[GGA-PBE] Be2RuPt (P4/mmm), external pressure of 4 GPa: computed band gap = 0.00 eV
[DFT-LDA] Co3Ag3Sn2 (R3m): density = 9.567 g/cm³, mean distance to the nearest neighbour = 2.532 Å, lattice constant a = 4.131 Å, lattice constant c = 26.00 Å, mean distance from the Ag site to its first shell of neighbours = 2.742 Å
[DFT-LDA] VSSe (P-6m2), under biaxial strain of -1% in the (0001) plane: density of states within about 0.2 eV of the Fermi level = 0.855 states/eV per atom, spin polarisation near the Fermi level = -10.28 %, largest spin moment on one atom = 0.489 μB
[MACE-MPA-0 (machine-learned potential)] Mg4Zn3O7 (R3m) (remark: without LO-TO splitting): highest zone-center phonon = 573 cm⁻¹
[RPBE] WS3 (P4/ncc) (remark: doubtful: it includes the strain energy of another functional's geometry): energy relative to the P6/mmm structure = -244.3 meV/atom
[GFN1-xTB (tight binding)] ZrSi7C8 (P3m1): volume = 12.0 Å³ per atom
[GGA-PBEsol] KLaHf2O6 (P4/mmm): volume = 13.6 Å³ per atom
[r²SCAN] Bi2MnAlO6 (P4/mmm), at 8 GPa: density of states within about 0.2 eV of the Fermi level = 0.106 states/eV per atom, spin polarisation near the Fermi level = 39.31 %, largest spin moment on one atom = 3.498 μB
[PET-MAD-S 1.6 (machine-learned potential)] PbSi5N8 (Pm): shear modulus (Hill average) = 88.07 GPa, Young's modulus (Hill average) = 225.1 GPa, Poisson's ratio (Hill average) = 0.278, longitudinal speed of sound in a polycrystal = 7.743 km/s, transverse speed of sound in a polycrystal = 4.293 km/s, elastic Debye temperature = 632.4 K
[PBE+U] Sr5Mn2CrO10 (I4/mmm): magnetic moment = 0.16 μB per atom
[DFT-LDA] HfZrSn2Te8, sheet: density of states within about 0.2 eV of the Fermi level = 0.371 states/eV per atom
[LDA+U] Fe2ZrWO8 (Amm2) (remark: not the ground state): largest spin moment on one atom = 4.220 μB
[GGA-PBEsol] LiAu2H6 (P321): volume = 9.1 Å³ per atom
[WC] GeSnO4 (Cmmm) (remark: without LO-TO splitting): highest zone-center phonon = 760 cm⁻¹
[PBE+D3(BJ)] Ge5SiN8 (F-43m): electron effective mass = 0.37 electron masses
[GGA-PBEsol] TiMo4 (R-3m), at 4 GPa: change in volume = -1.785 %